Calculations on LaN (lanthanum mononitride) (No. 194) with r²SCAN yield an energy relative to wurtzite of 236.7 meV per atom.